We ran harmonic transition-state theory on rev-vdW-DF2 on the decomposition of adsorbed MoO(NH)Cl4 to adsorbed MoOCl4 and NH over the Mo/N-terminated (001) surface of β-Mo2N (remark: this method missed its lab check on barriers) and found that its log10(k_1/s⁻¹), forward step, T = 200 °C is 7.5, its log10(k_1/s⁻¹), forward step, T = 300 °C is 8.4, its log10(k_1/s⁻¹), forward step, T = 400 °C is 9.0 and its log₁₀(k_−1/s⁻¹), reverse step, per site with θ = 1 for each reacting adsorbate, T = 300 °C is -11.7.
We ran rev-vdW-DF2//r²SCAN+rVV10 on MoOCl4 adsorbed on a full inhibitor layer of aniline (bound by aniline → C6H6N* + ½ H2; 2.6 per nm²), less one molecule per cell, on Mo(110) (clean surface) (slab cell with a surface area of 1.54 nm²) (remark: not checked against measurements) and found that its molecular adsorption energy (negative if bound) is -5.55 eV.
We ran scalar-relativistic r²SCAN on an isolated pair of neutral Br and Hg atoms (lowest electronic state found, classical scattering by the repulsive part of the potential, by centre-of-mass energy) (remark: not checked against measurements) and found that its diffusion cross section at 100 eV is 5.10 Å², its diffusion cross section at 300 eV is 3.31 Å², its diffusion cross section at 1000 eV is 1.90 Å² and its diffusion cross section at 3000 eV is 1.04 Å².
We ran r²SCAN-D4/SMD//B3LYP-D4 on B–O bond breaking by NH2O⁻(aq) in the B(OH)2-OSi(OH)3 cluster model of borosilicate glass (1 M etchant, 3 more waters treated explicitly, associative channel) (remark: this method missed its lab check) and found that its Gibbs free energy of activation ΔG‡ at 25 °C for the greatest climb from the reactants or any previously reached minimum is 43.5 kJ/mol and its log10(k_Eyring/s⁻¹) per bond at 25 °C with 1 mol/L etchant is 5.2.
When Co substituting for Al at the (211) twin boundary in θ-CuAl2 (one solute atom per 0.74 nm²) is calculated with RPBE (remark: not checked against measurements), the energy change on moving the solute from a substitutional site in bulk CuAl2 to the most stable segregation site is -0.87 eV.
We ran DFT (PBEsol) on interstitial Li in wurtzite ZnO (space group P63mc) (in the lowest form on its migration path) (remark: a rival form or path lies close; not checked against measurements) and found that its ΔV_rel (q = +1, E_F = E_V) is 6.4 Å^3 and its relaxation volume ΔV_rel of the +1 charge state, Fermi energy at the conduction band edge is 8.0 Å^3.
We ran rev-vdW-DF2 on an ordered monolayer of the alkyne C10H18 (R-C≡CH → RCC* + ½ H2, R = octyl) on bare Cu(111) (5.21 molecules per nm², 2 per cell) and found that its tail gauche bond count is 0 per cell, its avg. no. of bonds to substrate is 4.5 per molecule and its mean C_ads–Cu_surf bond length is 2.18 Å.
When YNi4As2 (space group P42/mnm) (r2SCAN structure) is calculated with r2SCAN meta-GGA, the ⟨v_F⟩ is 2.81 ×10⁵ m/s.
When polar orthorhombic (Pca21) HfO2 with Gd on 6.25% of the cation sites and F on 3.12% of the anion sites (stress-free, one quasi-random Hf30Gd2O62F2 cell, single domain, axis 1 the long one and 3 along the polarization as counted from fluorite) is calculated with DFT-LDA (remark: not checked against measurements), the second-order elastic constant C44 is 90 GPa, the second-order elastic constant C55 is 94 GPa and the second-order elastic constant C66 is 133 GPa.
When Hf(CH3NCH2)(N(CH3)2) on the Hf/N termination of HfN(100) is calculated with rev-vdW-DF2 (remark: the program warned about an electronic state), the nearest-neighbour Hf_ads–N_surf distance is 2.15 Å, the shortest Hf_ads–Hf_surf distance is 3.14 Å, the nearest-neighbour C_ads–Hf_surf distance is 2.40 Å, the nearest-neighbour N_ads–Hf_surf distance is 2.36 Å, the intra-adsorbate Hf–C bond length is 2.49 Å and the maximum Hf-N bond length within the adsorbate is 2.22 Å.
When a C dangling bond (backed by three Si) near the interface of SiO2 on the polar faces of 4H-SiC (0.8 Å into the 4H-SiC from interface 2, the C face, (000-1), of 4H-SiC against SiO2, total charge 0, reaction: C-H → bare C + H in a nearby bond) is calculated with HSE06 hybrid DFT (remark: one path at one site in one model; this method missed its lab check), the forward activation energy is 3.60 eV, the activation energy of the reverse reaction is 0.32 eV and the energy of reaction (final minus initial state) is 3.27 eV.
When a Ga atom (bonded to 4 O; 3.76 Å from the defect) at interstitial H (charge -1; as H on metal; nearest metals Ga at 1.6 Å, In at 2.2 Å, Ga at 3.0 Å, Zn at 3.0 Å and Ga at 3.3 Å) in amorphous In-Ga-Zn-O (In:Ga:Zn = 2:3:1) is calculated with r2SCAN meta-GGA (remark: not checked against measurements; a learned potential made the glass; usually not the lowest form at this charge; includes a lasting rearrangement of the glass; without the cell's charged background, about 0.2 eV higher per unit of positive charge; with the core hole its sign may differ), the initial-state Ga 1s core-level binding energy shift relative to the Ga average in the defect-free film is -0.14 eV and the ΔE_B(Ga 1s, initial state) with respect to the same site in the defect-free cell is 0.04 eV.
We ran transition-state theory on ωB97M(2)//PBE0-D3(BJ) on the gas-phase reaction W(OEt)5 → WH(OEt)4 + MeCHO (remark: not checked against measurements; the saddle lies below the separated products) and found that its base-10 logarithm of the high-pressure limiting rate constant (in s⁻¹) at 200 °C is -5.4, its base-10 logarithm of the high-pressure limiting rate constant (in s⁻¹) at 300 °C is -2.1 and its base-10 logarithm of the high-pressure limiting rate constant (in s⁻¹) at 400 °C is 0.2.
When imidazole adsorbed on amorphous SiO2 with 4.1 Si-CH3 per nm² (coverage 0.69 per nm², intact) is calculated with r²SCAN+rVV10 (remark: one small patch, and a learned potential made the glass), the deformation energy of the surface is 0.06 eV, the adsorbate contribution to the deformation energy is 0.01 eV, the interaction term of the adsorption energy, with adsorbate and surface in their deformed geometries is -0.79 eV and the nonlocal dispersion component of E_ads is -0.37 eV.
When a substitutional vanadium impurity at the gallium site in Ga1 In1 O4 Zn1 (space group P2/m, No. 10) (Ga and Zn ordered in rows, charge +1, spin 1/2, about Cs symmetry, nucleus: V with 5 O at 1.71 to 2.12 Å, part of the defect and with the most spin) is calculated with HSE06 hybrid DFT (remark: transition-metal guests' couplings missed their lab check; the orbital term is left out, and may be large), the A_iso(⁵¹V) is -120 MHz and the dipolar ⁵¹V hyperfine coupling T (A∥ = a_iso + 2T) is -111 MHz.
We ran r2SCAN meta-GGA on O vacancy in amorphous SiO2 stack with Pt(111) electrodes (1.5 Å from the outermost electrode layer at interface 1, site with 2 Pt + 1 Si nearest neighbours, areal density 9.9×10¹³ cm⁻²) (remark: one site in one model; includes a wider rearrangement of the stack; not checked against measurements) and found that its formation energy at the metal gate Fermi level, chemical potential from O2 molecules is 1.77 eV, its energy change on transferring O from this site to an interstitial site within the gate metal (negative if favorable) is 2.53 eV and its energy to move O from this site to the nearer interface (negative if favorable) is 0.08 eV.
We ran CCSD(T)//ωB97X-D3(BJ) on Ni(CO)3⁻ formation through loss of neutral CO in DEA to gaseous Ni(CO)4 (remark: not checked against measurements) and found that its thermochemical threshold at 0 K is 0.24 eV.
When CH3CH2CH2CH* → CH3CH2CH2C* + H* on Ir(111) is calculated with rev-vdW-DF2 (remark: not checked against measurements), the reaction energy with each species adsorbed separately is -0.87 eV.
When polar orthorhombic ZrO2 (space group Pca2_1) with 6.25% of the cations replaced by Y and 6.25% by Ta (lattice-matched to the polar phase's (001) plane under 0% biaxial strain, own minimum-energy orientation, cation disorder from a single Zr28Y2Ta2O64 SQS) is calculated with r²SCAN+rVV10, the crystal volume per cation-sublattice site is 34.02 Å^3 and the σ_∥ (mean in-plane stress, tensile positive) is 0.0 GPa.
When the ruthenium interstitial in ordered In0.125Al0.875N (space group Cm, No. 8) (ordered alloy) is calculated with HSE06 hybrid DFT (remark: a lower state may be missing; this method missed its lab check on levels), the emission linewidth at 300 K for hole capture by the +1 charge state is 0.69 eV.
We ran r2SCAN meta-GGA on Hf on Si's site next to Mg on Si's site in β-Si3N4 (space group P63/m) (charge -1, C1 but nearly Cs symmetry, atom: the defect's Mg, with 4 N as neighbours) and found that its highest local vibrational mode (LVM) frequency with only this atom allowed to move is 545 cm^-1, its Einstein wavenumber along the intermediate principal axis (all other atoms fixed) is 476 cm^-1 and its Einstein wavenumber along the softest principal axis (all other atoms fixed) is 347 cm^-1.
When an In atom (bonded to 6 O at 2.11 to 2.41 Å) in amorphous In-Ga-Zn-O (In:Ga:Zn = 1:2:1) (non-defective cell, melt-quench realization 4) is calculated with LAK on r²SCAN geometries (remark: such values missed their lab check, which had only other elements; a learned potential made the glass), the C_Q(¹¹⁵In) is 131 MHz.
When the reaction SiH3CH3(g) + H* → SiH2CH3* + H2(g) (exchange with a surface group; the two bonds swap partners) at a surface Si atom on H-terminated Si(001)-(2×1) (lateral cell size 2.36 nm²) is calculated with r²SCAN+rVV10, the Si-Si distance at the transition state (a bond that the reaction forms) is 2.65 Å, the H-H distance at the transition state (a bond that the reaction forms) is 1.13 Å, the Si-H distance at the transition state (a bond that the reaction breaks, shorter of two) is 1.70 Å, the Si-H distance at the transition state (a bond that the reaction breaks, longer of two) is 1.88 Å and the lower limit of the transition-state imaginary vibrational frequency is 1339 cm^-1.
When the reaction CH3N(CH2)CHCHN(CH2)CH3(a) → CH3N(CH2)CHCHN(CH2)CH2(a) + H(a) on δ-Ni2Si(100), Ni termination, b < a < c axis convention is calculated with r²SCAN+rVV10//rev-vdW-DF2 (remark: the same calculation in rev-vdW-DF2 missed its lab check), the activation barrier relative to the adsorbed reactant is 1.17 eV.
When the gas-phase electron-impact dissociative ionization e + Pt(CO)2(PF3) → Pt(CO)2⁺ + PF3 + 2e is calculated with r²SCAN-D4//ωB97X-D3(BJ) (remark: not checked against measurements), the thermochemical threshold at 0 K is 10.51 eV.
We ran DFT (PBEsol) on tetragonal P42/nmc ZrO2 with In substituting 12.5% of the cation sites and charge-compensating vacancies on 3.12% of the O sites (zero stress, one Zr28In4O62 special quasirandom structure (SQS)) (remark: not checked against measurements) and found that its mean electronic dielectric constant is 5.50.
We ran r²SCAN+rVV10 on the antipolar Pbca phase of HfO2 with Dy substituted on 12.5% of the cation sites and 3.12% of the O sites vacant for charge compensation (zero stress, one Hf28Dy4O62 special quasirandom structure (SQS)) and found that its average QTAIM atomic charge of Dy is 2.20 e, its average QTAIM atomic charge of Hf is 2.72 e and its average QTAIM atomic charge of O is -1.37 e.
When the reaction Ru(cymene)(chd)* → Ru(cymene)* + chd* on Ru(0001) precovered with 0.6 cymene per nm² (1.59 nm² cell, chd: 1,3-cyclohexadiene, cymene: p-cymene) is calculated with r²SCAN+rVV10//rev-vdW-DF2 (remark: the same calculation in rev-vdW-DF2 missed its lab check on clean surfaces' barriers; the clean surface's value is doubtful; DFT didn't follow the whole path; the saddle is mainly another motion than the bond's breaking; it binds differently on the clean surface), the TS energy shift, covered minus clean surface, gas-referenced is 3.18 eV.
When the dissociative attachment of a free electron to ZrF3Cl (gas phase, products ZrF3⁻ and Cl) is calculated with B2GP-PLYP-D3(BJ)//ωB97X-D3(BJ) (remark: not checked against measurements), the thermochemical threshold at 0 K is 4.08 eV.
When Cl_1 on monolayer WSe2 is calculated with r²SCAN+rVV10 (remark: not checked against measurements), the adsorption energy relative to the free atom (negative = bound) is -0.973 eV.
When C1 Si1 (space group F-43m, No. 216) (under [100] uniaxial tensile stress) is calculated with HSE06 on r²SCAN geometries (remark: the same calculation in r2SCAN missed its lab check), the ideal strength in tension, estimated at the strain where the r2SCAN stress peaks is 106.6 GPa.
When the protolytic elimination of HCl from SiHCl3 + CH3CH(CH3)OH to form SiHCl2OCH(CH3)2 in the gas phase is calculated with CCSD(T)//ωB97X-D3(BJ), the Δ_rH(298 K) is -32.4 kJ/mol.